Calculated properties

When gaseous Co(CO)2(NO)(SMe2) (name: dicarbonyl(dimethyl sulfide)(nitrosyl)cobalt) is calculated with B2GP-PLYP-D3(BJ)//ωB97X-D3(BJ) (remark: not checked against measurements; the double hybrid and the other functionals disagree; an electronic state is unsure), the IP_vert is 8.17 eV.

We ran CCSD(T)//ωB97X-D3(BJ) on gaseous Zr(vinyl)4 (name: tetravinylzirconium) (remark: not checked against measurements) and found that its IP_vert is 9.01 eV, its ionization energy (adiabatic, cation rearranged) is 5.34 eV, its adiabatic EA is 0.56 eV and its first VDE of the corresponding monoanion is 0.90 eV.

We ran PBE0-D3(BJ)//ωB97X-D3(BJ) on gaseous WCl5(thf) (name: pentachloro(tetrahydrofuran)tungsten) (remark: not checked against measurements) and found that its IP_vert is 7.94 eV, its adiabatic IP is 7.79 eV, its vertical EA is 2.74 eV, its adiabatic EA is 2.98 eV and its first VDE of the corresponding monoanion is 3.19 eV.

When gaseous In(NHMe)3 (name: tris(methylamido)indium) is calculated with CCSD(T)//ωB97X-D3(BJ) (remark: not checked against measurements), the IP_vert is 8.13 eV, the adiabatic IP is 7.62 eV, the adiabatic EA is 0.56 eV and the first VDE of the corresponding monoanion is 1.21 eV.